First-principles data

wurtzite aluminum nitride, defect pair of a N vacancy defect and Hf incorporated on the Al sublattice, charge 0, spin 1, about Cs symmetry, nucleus: Al with 4 N at 1.87 to 1.90 Å, 5.31 Å from the atom with the most spin, mean of 2 alike by PBEsol on HSE06 geometries -> quadrupole coupling eQVzz/h of ²⁷Al 1.85 MHz, net spin on the atom (in its Voronoi cell) 0.010 electrons
corundum (alumina), Nb incorporated on the Al sublattice, charge -1, spin 3/2, about C3 symmetry, nucleus: Al with 6 O at 1.87 to 1.98 Å, 2.68 Å from the atom with the most spin by DD-PBE0 on HSE06 geometries -> quadrupole coupling eQVzz/h of ²⁷Al 1.97 MHz, net spin on the atom (in its Voronoi cell) 0.015 electrons